Simulation summary

Q: What does MACE-MPA-0 (machine-learned potential) give for In2BAl2N5 (R3m)?
A: The volume is 11.7 Å³/atom.

Task: estimate the r²SCAN result for BaSrPb (F-43m).
Answer: harmonic average of the effective mass of holes over crystal directions 0.565 m₀, polycrystalline shear modulus in the Voigt-Reuss-Hill approximation 12.45 GPa, E_Hill 31.56 GPa, C11 46.62 GPa and C12 10.59 GPa

Task: estimate the r²SCAN result for Mn2B2Si (Cmmm) (ε_biax = -0.8% in the (001) plane).
Answer: maximum distance from Si to its first-shell neighbors 2.172 Å and perpendicular strain ε_⊥ along the (001) normal 0.501 %

Q: What does PET-OMAD-S (machine-learned potential) give for ordered In0.5Al0.5N (P3m1) (pressure: 2 GPa)?
A: The lattice thermal conductivity at room temperature, averaged over x, y and z is 82.14 W m-1 K-1, the κ_L perpendicular to c at room temperature is 92.26 W m-1 K-1, the c-axis lattice thermal conductivity at room temperature is 61.91 W m-1 K-1 and the directionally averaged lattice thermal conductivity at room temperature without isotope scattering is 83.09 W m-1 K-1.